Calculated properties

According to r2SCAN, NdBN$_{2}$ (space group R$\bar{3}$c) has an E$_{f}$ of -1.53 eV atom⁻¹.